{"compound": "Ca5Ge3O11", "space_group": "P-1", "system": "Li on Ca's site, site 2i at 0.07 0.45 0.75", "method": "r2SCAN with HSE06 band edges", "unpaired electron count at charge +1": 0.00, "unpaired electron count at charge 0": 1, "unpaired electron count at charge -1": 0.00}
{"compound": "RbTiO(PO4)", "space_group": "Pna21", "system": "interstitial H", "method": "r2SCAN with HSE06 band edges", "unpaired electron count at charge +1": 0.00, "unpaired electron count at charge 0": 1}